DFT results

## vapor-phase conversion of GeCl4 and SiCl3 into GeCl3 and SiCl4 by an abstraction mechanism
transition-state theory with Eckart tunneling on CCSD(T)//ωB97X-D3(BJ) results
remark: this method's rates of abstraction were about tenfold off measurements; its basis overbinds saddles with such heavy atoms, so the barrier is probably too low
log₁₀ of the second-order rate constant (cm³ molecule⁻¹ s⁻¹) in the infinite-pressure limit at 100 °C: -18.7
log₁₀ of the second-order rate constant (cm³ molecule⁻¹ s⁻¹) in the infinite-pressure limit at 200 °C: -17.8
log₁₀ of the second-order rate constant (cm³ molecule⁻¹ s⁻¹) in the infinite-pressure limit at 300 °C: -17.1
log₁₀ of the second-order rate constant (cm³ molecule⁻¹ s⁻¹) in the infinite-pressure limit at 400 °C: -16.7

## gas-phase oxidative addition RhCp + Si2H6 → Rh(SiH3)2Cp
transition-state theory with Eckart tunneling on ωB97M-V//ωB97X-D3(BJ) results
remark: this method missed its lab check on rates; in ωB97M-V at 300 °C it's limited by collisions, so only an upper bound; needs a change of spin, so may be far slower; overstated, as the saddle lies below the reactants; may be far slower at low pressure; a path in another spin may be far faster
decadic logarithm of the infinite-pressure rate coefficient in cm³ s⁻¹ molecule⁻¹ for the triplet route at 100 °C: -9.5
decadic logarithm of the infinite-pressure rate coefficient in cm³ s⁻¹ molecule⁻¹ for the triplet route at 200 °C: -9.4
decadic logarithm of the infinite-pressure rate coefficient in cm³ s⁻¹ molecule⁻¹ for the triplet route at 300 °C: -9.4
decadic logarithm of the infinite-pressure rate coefficient in cm³ s⁻¹ molecule⁻¹ for the triplet route at 400 °C: -9.4

## the gas-phase ligand exchange Si(CH3)3(N(CH3)2) + AlH3 → SiH(CH3)2(N(CH3)2) + AlH2(CH3)
transition-state theory with Eckart tunneling on PW6B95-D3(BJ)//ωB97X-D3(BJ) results
remark: not checked against measurements
log₁₀ of the second-order rate constant (cm³ molecule⁻¹ s⁻¹) in the infinite-pressure limit at 100 °C: -24.0
log₁₀ of the second-order rate constant (cm³ molecule⁻¹ s⁻¹) in the infinite-pressure limit at 200 °C: -22.2
log₁₀ of the second-order rate constant (cm³ molecule⁻¹ s⁻¹) in the infinite-pressure limit at 300 °C: -21.0
log₁₀ of the second-order rate constant (cm³ molecule⁻¹ s⁻¹) in the infinite-pressure limit at 400 °C: -20.1

## gas-phase reaction Ti(N(CH3)2)4 + C6H5OH → Ti(OC6H5)(N(CH3)2)3 + HN(CH3)2, second reactant: a molecular model of a phenolic hydroxyl; surface modeled: an oxidised carbon mask, or a resist
transition-state theory with Eckart tunneling on PBE0-D3(BJ)//ωB97X-D3(BJ) results
remark: not checked against measurements; overstated, as the saddle lies below the reactants
log₁₀ of the second-order rate constant (cm³ molecule⁻¹ s⁻¹) in the infinite-pressure limit at 100 °C: -13.3
log₁₀ of the second-order rate constant (cm³ molecule⁻¹ s⁻¹) in the infinite-pressure limit at 200 °C: -14.0
log₁₀ of the second-order rate constant (cm³ molecule⁻¹ s⁻¹) in the infinite-pressure limit at 300 °C: -14.3
log₁₀ of the second-order rate constant (cm³ molecule⁻¹ s⁻¹) in the infinite-pressure limit at 400 °C: -14.6